Within r²SCAN+rVV10, Na2BaCaBr6 (R3) is found to have an n-type DOS effective mass of 0.37 m₀, a conduction-band effective DOS at 300 K of 5.6e+18 per cm³, an energy separation between the two lowest conduction bands of 0.88 eV, an effective mass (holes) of 6.1 m₀, a density-of-states mass m_d* for holes of 5.8 m₀ and an effective valence band density of states (300 K) of 3.5e+20 per cm³.
Within r2SCAN, KTlTeO3 (P-3) is found to have a theoretical band gap of 2.79 eV.